DFT results

- TiWGa6 [C2/m]: DFT (r2SCAN) density of electronic states g(E) within roughly 0.2 eV on either side of the Fermi level 0.223 states/eV per atom
- Ag6ZnSn [Pmm2]: DFT (PBEsol) density of electronic states g(E) within roughly 0.2 eV on either side of the Fermi level 0.326 states/eV per atom, G_Hill 27.58 GPa, polycrystalline Young's modulus (Hill) 76.19 GPa, ν_H 0.381, polycrystalline longitudinal elastic wave velocity v_l 3.772 km s⁻¹, aggregate shear-wave velocity V_S 1.651 km s⁻¹